DFT results

B3LYP predicts that AsGa24In7O48 (Cm) has a volume per atom of 12.3 Å3/atom. PBEsol predicts that B4Ta2V (Immm) has a volume per atom of 9.7 Å3/atom. r2SCAN+rVV10 gives Ag3Pd2Y3 (Cmcm) (non-spin-polarized) a volume per atom of 21.8 Å3/atom. r²SCAN gives imiterite (Ag2HgS2) an E_f of -0.16 eV per atom. r2SCANh predicts that Ag40InSb7S32 (Cm) has a calculated band gap with SOC of 1.50 eV, a density of 6.09 g/cc and an energy relative to the most stable decomposition products of 21 meV/atom. r2SCAN0 gives Hf5O36SbSr24 (P-3) a density of 5.99 g/cc and an energy relative to the most stable decomposition products of 91 meV/atom. r²SCAN predicts that La3O18Si6W (P3) (remark: the magnetic order is undecided) has a net magnetization of 0.11 μB/atom. r2SCAN, of the electrons alone, at long wavelengths gives AsBiS3 (Pnma) a n of 3.281 and an optical anisotropy Δn of 0.052. r²SCAN predicts that interstitial aluminum in Si3Y4Zn (Pmm2) (remark: with one Zn atom pushed out of its site) has a voltage on addition of one Al atom of -0.35 V and an effective volume of one added aluminum atom of 16.2 Å³. r²SCAN gives HgS2Tb4 (R-3m) an E_f of -1.44 eV per atom. r²SCAN gives interstitial phosphorus in Cr5N6 (P63/mcm) a binding energy Eb of one inserted P atom of -1.28 eV, an effective volume of one added phosphorus atom of 15.3 Å³ and a ΔM_tot of the cell on adding one P atom of 1 Bohr magnetons. r²SCAN predicts that Y2AgHg (Fm-3m) has a rigidity modulus of 29 GPa and a Young's modulus (Y) of 77 GPa. r2SCANh predicts that AgIrS2 (R-3m) has a calculated band gap with SOC of 1.73 eV, a density of 7.74 g/cc and an energy relative to the most stable decomposition products of -30 meV/atom. r2SCAN+rVV10 gives AcCl4La3O4 (Pmm2) a net magnetization of 0.00 μB/atom. r2SCAN+rVV10 predicts that the (110) surface plane of B2MgO8Sn2 (P-1) has an ionization energy of 7.09 eV. HSE06 gives B3 beryllium monosulfide a calculated minimum direct energy gap of 6.78 eV.